Calculations on La2PtO4 (I4/mmm) with DFT-PBEsol yield a density of electronic states g(E) within roughly 0.2 eV on either side of the Fermi level of 0.279 states/eV per atom.
Calculations on Fe3Co3S8 (R-3m) (biaxial ε∥ = -1.5%, (0001) plane) with DFT-PBE yield an out-of-plane strain normal to (0001) of 1.395 %.